Calculated properties

Calculations on an O atom (bonded to 1 In, 1 Ga and 1 Zn; to 2 In, 1 Ga and 1 Zn without the defect; 2.75 Å from the defect) at an O vacancy (charge +2; the missing O was bonded to 2 In and 1 Ga; nearest metals In at 2.1 Å, In at 2.5 Å, Ga at 2.6 Å, Ga at 3.2 Å and Zn at 3.6 Å) in low-density non-crystalline InGaZnO₄ (mass density 5.53 g/cm³) with HSE06 on r²SCAN geometries (remark: such values missed their lab check; a learned potential made the glass; includes a lasting rearrangement of the glass) yield a C_Q(¹⁷O) of 4.97 MHz.